Calculated properties

amorphous In-Ga-Zn oxide (In:Ga:Zn = 1:1:2), Ga atom (bonded to 4 O; 4.00 Å from the defect) at an O vacancy holding one H (charge +1; as H on metal; the missing O was bonded to 1 In and 2 Zn; nearest metals Zn at 1.8 Å, Zn at 1.9 Å, In at 2.8 Å, Zn at 2.8 Å and Zn at 3.3 Å)
functional: r²SCAN
remark: not checked against measurements; a learned potential made the glass; without the cell's charged background, about 0.2 eV higher per unit of positive charge; with the core hole its sign may differ
initial-state Ga 1s binding-energy shift (relative to its element's mean in the defect-free film): 0.21 eV
initial-state Ga 1s binding-energy shift (relative to the same atom without the defect): 0.17 eV

amorphous In-Ga-Zn oxide (In:Ga:Zn = 1:4:1), Ga atom (bonded to 4 O; 3.84 Å from the defect) at an O vacancy (charge 0; the missing O was bonded to 1 In and 2 Ga; nearest metals Ga at 1.6 Å, Ga at 1.7 Å, In at 2.0 Å, Ga at 3.0 Å and Ga at 3.3 Å)
functional: r²SCAN
remark: not checked against measurements; a learned potential made the glass; with the core hole its sign may differ
initial-state Ga 1s binding-energy shift (relative to its element's mean in the defect-free film): 0.00 eV
initial-state Ga 1s binding-energy shift (relative to the same atom without the defect): -0.02 eV